Computed values

SrPdAgSi2 in I-4m2, Ba substituting for Sr, 1 in 5 by MGGAC => density of states within about 0.4 eV of the Fermi level 0.407 states/eV per atom
Sr₃Sc₂O₆ in I4/mmm, #139 by DD-r2SCANH => calculated widest gap near the Fermi level 4.938 eV, calculated gap between filled and empty levels 4.938 eV
BaZnO₂(100) surface in Pnma, #62, 9.0 Å thick by r2SCAN+SOC (remark: doubtful: it includes the strain energy of another functional's geometry) => surface energy 1.03 J/m2
MgCdZnSe₃ in P3m1, #156, P_Se (next to 1 Cd and 3 Mg), 1 of 12 replaced by HSE06 (remark: doubtful: it includes the strain energy of another functional's geometry) => substitution energy 3.20 eV
In2GaAsSb2 in I-4m2, (100) surface, 4.4 Å film by MACE-MPA-0 (machine-learned potential) => surface energy 0.36 J/m2
Hf2Co2In, (100) film, about 7 Å thick (on the ordered crystal's own axes), with Mn for the outermost Co by HSE06 => work function 3.94 eV
Z-phase TaCrN in P4/nmm, #129 by MACE-MPA-0 (machine-learned potential) => lowest optical phonon at the zone centre (negative if imaginary) 74.68 cm⁻¹
Ge₉C(100) surface in Imm2, #44, 5.8 Å thick by r²SCAN => calculated band gap 0.00 eV
Ga₅NAs₄(100) surface in Imm2, #44, 5.8 Å thick by PBEsol => electron affinity 4.67 eV
In₂AlAs₃ in P6₃mc, #186, As_In⁰ (site 2 of 2), relative to the pure elements, supercell of 36 atoms by r²SCAN => defect formation energy 1.93 eV
TiSnS₄(010) surface in P2₁/c, #14, 9.2 Å thick by PBEsol => surface energy -0.11 J/m2
Cd₅STe₄ in I4̄m2, #119, Va_Te⁰ (site 2 of 2), supercell of 30 atoms by DD-r2SCANH => calculated widest gap near the Fermi level 1.831 eV, calculated gap between filled and empty levels 1.831 eV
GeBiTe₃ in P3̄1m, #162, P_Te, 1 of 18 replaced by HSE06+D3(BJ) (remark: doubtful: it includes the strain energy of another functional's geometry) => substitution energy 1.16 eV
NbCl₂BrI in Immm, #71 by HISS => calculated widest gap near the Fermi level 2.388 eV, calculated gap between filled and empty levels 2.388 eV
PdAu₂(112̄0) surface in R3̄m, #166, 8.5 Å thick by MS-PBEl => calculated band gap 0.00 eV
CaHfN₂(112̄0) surface in R3̄m, #166, 11.4 Å thick by r²SCAN => surface energy 2.28 J/m2
Sc₅PdNi₄(110) surface in P4/mmm, #123, 6.7 Å thick by r2SCAN+rVV10 => work function 3.73 eV
Ru₂Ir₃Zn in P4/mmm, #123 by BLYP => density of states within about 0.2 eV of the Fermi level 0.737 states/eV per atom
Ca₃Cu₄ in R3̄, #148, Au_Cu (site 1 of 3), 1 of 16 replaced by PBEsol => lattice constant a 13.60 Å, lattice constant c 5.339 Å, mean distance from the doped site to its 8 nearest neighbours 2.860 Å, change in volume per atom 0.997 %
V7Ni6 in R-3m, Fe substituting for V (6-fold site), 1 in 28 by r²SCAN => density of states within about 0.4 eV of the Fermi level 1.169 states/eV per atom
Ta₃Au in P4/mmm, #123 by PBEsol => calculated band gap 0.00 eV; vs experiment: Ta3Au (A15, Pm-3n): band gap = 0 eV (a metal, no gap)
CaLaAl₂Si₂ in P3̄m1, #164 by r²SCAN => lattice constant a 4.205 Å, lattice constant c 8.907 Å
PdPt₃Ni₆ in Pm, #6 by MACE-MPA-0 (machine-learned potential) => shear modulus (Hill average) 74.62 GPa, Young's modulus (Hill average) 199.9 GPa, highest zone-centre vibration of the computed cell 247.8 cm⁻¹, energy of mixing from Pt2Ni3 and Pd2Ni3 in the Pm structure -13.63 meV/atom, Poisson's ratio (Hill average) 0.340, longitudinal speed of sound in a polycrystal 4.799 km/s
Ti3WIr2 in P4/mmm by PBEsol (remark: without LO-TO splitting) => top optical phonon 309 cm-1
Rb₃Mn₂Br₇(100) surface in I4/mmm, #139, 7.9 Å thick by PBEsol (remark: not the ground state) => electron affinity 3.50 eV
MgHfNiZn(110) surface in F4̄3m, #216, 11.1 Å thick by HISS+SOC => work function 4.02 eV
MgY₃O in R3̄m, #166, Ca_Mg, 1 of 7 replaced by r2SCAN+SOC => density of states within about 0.4 eV of the Fermi level 0.732 states/eV per atom
Mg6La2Ge3 in P-62m by HSE06 => density of states within about 0.4 eV of the Fermi level 0.148 states/eV per atom
ZrTiV4N2 in Imma by PBEsol => energy of formation -0.96 eV/atom
CuGaW₂O₈ in C2/c, #15, Sn_Ga, 1 of 4 replaced by r²SCAN => lattice constant a 9.285 Å, lattice constant b 11.41 Å, lattice constant c 4.940 Å, mean distance from the doped site to its 6 nearest neighbours 2.071 Å, change in volume per atom 1.742 %
Mo₂C in P3̄1m, #162, Au_Mo, 1 of 18 replaced by r²SCAN (remark: doubtful) => substitution energy 2.55 eV
GdScO3 in Pnma by optB88-vdW+U => net moment 1.40 μB/atom